Crystal & Space group & System & Method & Result \\
\hline
Zn5S2SeTe2 & Cm, no. 8 & under biaxial strain of -1% in the (001) plane & hybrid DFT (HSE06) & distance from Zn to its farthest first-shell neighbor 2.644 Å; ε⊥ (normal to the (001) plane) 0.941 % \\
Cd4Zn2Se2Te3S & P1, no. 1 & under biaxial strain of -1% in the (100) plane & hybrid DFT (HSE06) & distance from Zn to its farthest first-shell neighbor 2.673 Å; ε⊥ (normal to the (100) plane) 0.725 % \\
Ru2Cu2Zn3Cd & Fmmm & +1% biaxial strain in the (001) plane & DFT (r2SCAN) & distance from Zn to its farthest first-shell neighbor 2.846 Å; ε⊥ (normal to the (001) plane) -0.894 % \\
Cd2Zn2S3Se & Cmm2, no. 35 & - & DFT (r2SCAN) & distance from Zn to its farthest first-shell neighbor 2.455 Å \\